Simulation summary

Formula  Space group  Case  Method  Remark  Result
Al(CH3)I2 adsorbed on the ZrAl3(110) surface, D0₂₃ structure, Al-terminated  -  -  RPBE//rev-vdW-DF2  the same calculation in rev-vdW-DF2 missed its lab check on binding energies; some starts fell apart, so it may be short-lived  harmonic free energy of adsorption at 10 Pa (200 °C) 0.39 eV; harmonic free energy of adsorption at 10 Pa (300 °C) 0.67 eV; harmonic free energy of adsorption at 10 Pa (400 °C) 0.95 eV
Sn-doped diamond (Fd-3m) with [Sn] = 2.8×10²¹ cm⁻³ (1.56 at.% on C sites)  -  neutral dopants in a periodic supercell, undoped r2SCAN lattice parameters, without SOC  r2SCAN  not checked against measurements  number of free carriers per dopant in the host's bands 0.00
vacancy-compensated La-doped Pca2₁ ZrO2, La on 6.25% of cation sites and vacancies on 1.56% of O sites  -  Zr30La2O63 SQS supercell, one configuration, matched to the polar phase's (001) plane at -2% biaxial strain, own lowest-energy orientation  HSE06 on r²SCAN+rVV10 geometries  not checked against measurements  computed band gap (counting any defect levels) 4.98 eV
Al8SbAs7  F-43m, no. 216  niobium replacing aluminum (Nb_{Al}), ordered alloy, 16e Wyckoff site, 4-fold As coordination, average bond length 2.48 Å  DD-RSH-CAM  -  distance from the Nb atom to its nearest neighbour, As (charge +1) 2.53 Å; displacement of the Nb atom from the lattice site (charge +1) 0.05 Å; distance from the Nb atom to its nearest neighbour, As (charge 0) 2.57 Å; displacement of the Nb atom from the lattice site (charge 0) 0.03 Å
wurtzite AlN  P63mc  B on Al's site next to Y on Al's site, charge +1, spin 1/2, about Cs symmetry, nucleus: Y with 5 N at 2.15 to 2.96 Å, part of the defect, 2.96 Å from the atom with the most spin  HSE06  -  net spin on the atom (in its Voronoi cell) 0.000 electrons; net p spin on the atom (in its PAW sphere) 0.001 electrons; net d spin on the atom (in its PAW sphere) -0.001 electrons; net f spin on the atom (in its PAW sphere) 0.001 electrons
amorphous mixed oxide of indium, gallium and zinc in the atomic proportions 1:3:2  -  O atom (bonded to 4 Zn; 3.44 Å from the defect) at an O vacancy (charge 0; the missing O was bonded to 1 In, 2 Ga and 1 Zn; nearest metals In at 1.6 Å, Ga at 2.0 Å, Zn at 2.1 Å, Ga at 2.2 Å and Zn at 3.6 Å)  LAK on r²SCAN geometries  such values missed their lab check; a learned potential made the glass  quadrupole coupling C_Q of ¹⁷O -2.07 MHz
amorphous mixed oxide of indium, gallium and zinc in the atomic proportions 4:1:1  -  O atom (neighbours Ga at 1.89 Å (which has 5 O), In at 2.27 Å (5 O), In at 2.28 Å (6 O), In at 2.34 Å (7 O)), pristine, quenched model 6, 1 eV broadening, energies calibrated against the measured ZnO peak  r²SCAN with a full core hole  such values missed their lab check; a learned potential made the glass  onset of the O K-edge absorption (where the cross-section reaches 0.25 Mb) 531.95 eV; centroid of the O K-edge absorption (over 528 to 548 eV) 538.32 eV; peak energy of the O K-edge absorption (1st of 2 peaks) 533.7 eV; peak energy of the O K-edge absorption (2nd of 2 peaks) 537.6 eV
MeSH adsorbed on bare monoclinic HfO2(-111)  -  undissociated, 0.76 molecules/nm²  r²SCAN+rVV10  at best metastable, as a reacted form is lower in r2SCAN+rVV10  net Bader charge on the adsorbate 0.05 e; vacuum level shift on adsorption -0.31 eV
shorted MIM structure with TiN(001) plates and a (001)-oriented P4mm PbZr0.5Ti0.5O3 insulator  -  17 cation planes thick, ending in (Zr,Ti)O2, ordered alloy, rock-salt TiN strained to fit the film, abrupt single-domain model, at the interface that the polarization points toward  r²SCAN+rVV10  not checked against measurements; the electrode is strained by up to 5.5%  distance from the film's outermost cations to the electrode's first plane 2.11 Å; buckling of the electrode's first plane 0.09 Å; Bader charge of the nearer half of the electrode 0.98 e/nm²; mean Bader charge of the film's outermost O -1.32 e; greatest height of the film's O beyond its outermost cations -0.11 Å
indium gallium oxide (amorphous, 1 In per 5 Ga)  -  O atom (bonded to 1 In and 2 Ga; 3.67 Å from the defect) at interstitial H (charge -1; as a hydroxyl; nearest metals Ga at 2.3 Å, Ga at 2.7 Å, Ga at 2.7 Å, Ga at 2.7 Å and In at 2.8 Å)  r2SCAN  not checked against measurements; a learned potential made the glass; metals trap two of the electrons, and in HSE06 such forms are almost never as stable as charge +1; includes a lasting rearrangement of the glass; without the cell's charged background, about 0.2 eV higher per unit of positive charge; with the core hole its sign may differ  initial-state O 1s binding-energy shift (relative to its element's mean in the defect-free film) -0.56 eV; initial-state O 1s binding-energy shift (relative to the same atom without the defect) 0.08 eV
MoS2  P63/mmc  2H polytype, in tension along [10-10], other stresses relaxed  r²SCAN+rVV10  -  strain energy (at 15% tensile strain) 201.2 meV/atom; strain energy (at 17.5% tensile strain) 260.4 meV/atom; strain energy (at 20% tensile strain) 323.4 meV/atom; strain energy (at 22.5% tensile strain) 389.1 meV/atom; strain energy (at 25% tensile strain) 456.1 meV/atom; strain energy (at 27.5% tensile strain) 523.1 meV/atom
interstitial hydrogen in amorphous indium hafnium oxide (In:Hf = 5:1)  -  -  HISS  a learned potential made the glass; not checked against measurements; only 7 of 18 sites gave a value; in r2SCAN it would probably ionise first at some sites; a larger cell would probably lower r2SCAN's barrier at some sites  standard deviation over sites of the lowest single-hop barrier (charge -1, from H on metal to a hydroxyl) 0.32 eV
molybdenum  Im-3m, no. 229  step edge parallel to [010] between (100) terraces, obtained from the unreconstructed stepped (901) surface with single-layer steps and 14.1 Å terraces  PBEsol  the same calculation in r2SCAN+rVV10 missed its lab check; not converged with the slab's thickness or the k-mesh  step formation energy per period 22 meV; step formation energy per length 7.2 meV/Å
Ir(acac)3* → Ir(CH3C(O)CC(CH3)O)(acac)2* + H* on CH3-modified Ir(211) (CH3 coverage 5.5 nm⁻²)  -  1.82 nm² cell, acac: acetylacetonate  rev-vdW-DF2  this method missed its lab check on clean surfaces' barriers  activation barrier from the adsorbed reactant 0.93 eV; energy of the transition state less that on the clean surface, both relative to the gas 2.46 eV
alpha-quartz silicon(IV) oxide  -  carbon-sulfur pair (C_{Si}–S_{O}), charge -1, spin 1/2, about C1 symmetry, nucleus: Si with 4 O at 1.60 to 1.62 Å, 2.71 Å from the atom with the most spin  HSE06  a lower, rearranged state exists; the isotropic part lacks core polarization  principal ²⁹Si hyperfine value (smallest in size) -6.98 MHz; principal ²⁹Si hyperfine value (middle in size) -7.06 MHz; principal ²⁹Si hyperfine value (largest in size) -12.7 MHz
SiH2I2 adsorbed on Si-terminated NbSi2(10-12) precovered with 9.1 Cl per nm²  -  1.53 nm² cell  rev-vdW-DF2  this method missed its lab check on clean surfaces; the surface itself rearranges; the layer rearranges into a lower form than its reference; it may split as it lands; the layer has a lower arrangement that the search missed; the search may have missed a lower arrangement of the layer; may include a further rebuilding of the surface  adsorption energy (negative if bound) -0.38 eV